Computed values

Bi2CuO4 [P4/ncc], Se substituting for O, 1 in 16; SevenNet-l3i5 (machine-learned potential) (remark: not the ground state); substitution energy 2.55 eV
cubic pyrochlore Ca₂Ta₂O₇, substitutional iron on the tantalum site (FeTa), sublattice concentration 1/8; HSE06 hybrid DFT (remark: doubtful: it includes the strain energy of another functional's geometry); substitution energy 8.49 eV
SrIrZnO₅ [No. 15], substitutional copper on the zinc site (CuZn), sublattice concentration 1/4; PET-OMat-S (machine-learned potential); substitution energy 1.53 eV
BeSnPAs [I212121], Ge substituting for Sn, 1 in 8; SevenNet-0 (machine-learned potential); substitution energy -0.06 eV
CsRbCd₂P₂ [No. 164], substitutional antimony on the phosphorus site (SbP), sublattice concentration 1/8; r2SCAN+rVV10; substitution energy 0.09 eV
In3Ga5As8 [Fmm2], Ge substituting for As (next to 4 Ga), 1 in 16; DFT (PBEsol); substitution energy 1.03 eV
AgIn₅Te₈ [No. 111], substitutional arsenic on the tellurium site (AsTe) (next to 3 In), sublattice concentration 1/16; SCAN+rVV10 (remark: doubtful: it includes the strain energy of another functional's geometry); substitution energy 0.72 eV
Pd₂Ag₇ [No. 162], substitutional indium on the silver site (InAg) (next to 10 Ag and 2 Pd), sublattice concentration 1/21; HSE06 hybrid DFT (remark: doubtful: it includes the strain energy of another functional's geometry); substitution energy -0.37 eV
K₂TeBr₆ [No. 14], substitutional sulfur on the bromine site (SBr) (site 2 of 3), sublattice concentration 1/24; r2SCAN meta-GGA; substitution energy 2.19 eV
Sb4Te3 [R-3m], Ir substituting for Sb (3-fold site), 1 in 16; OFR2 (remark: doubtful: it includes the strain energy of another functional's geometry); substitution energy 0.67 eV
Ti3Al [P63/mmc], Y substituting for Ti, 1 in 18; PET-OMAD-S+D3(BJ) (machine-learned potential); substitution energy 1.12 eV
Ta₅Si₃ [No. 69], substitutional indium on the tantalum site (InTa) (11-fold site), sublattice concentration 1/20; DFT (PBEsol); substitution energy 2.86 eV
MgTiPd [No. 129], substitutional tantalum on the titanium site (TaTi), sublattice concentration 1/8; optB88-vdW (remark: doubtful: it includes the strain energy of another functional's geometry); substitution energy 0.38 eV
Ag2CdSnS2Se2 [Fmm2], As substituting for S, 1 in 8; DFT-LDA (remark: doubtful: it includes the strain energy of another functional's geometry); substitution energy 1.42 eV
Cs2Ag2HfSe4 [C222], Sc substituting for Hf, 1 in 4; HSE06 hybrid DFT (remark: doubtful: it includes the strain energy of another functional's geometry); substitution energy 1.05 eV
YNi₄Zn₈ [No. 12], substitutional platinum on the nickel site (PtNi), sublattice concentration 1/8; DFT-LDA (remark: doubtful: it includes the strain energy of another functional's geometry); substitution energy -0.66 eV